DFT results

| compound | space group | functional | result |
|---|---|---|---|
| Ca₃Mg₄Si₄ | Immm | r²SCAN | bulk modulus B0 55 GPa |
| Ta₂IrAl₃ | P6₃/mmc | r2SCAN, from the Fermi surface | average plasma frequency 3.27 eV |
| Zr2HSe | P4/nmm | r2SCAN+rVV10 | modulus of rigidity (G) 57 GPa; Young modulus 144 GPa |
| HfTa2AlB4 | P63/mmc | r²SCAN | modulus of rigidity (G) 168 GPa; Young modulus 404 GPa |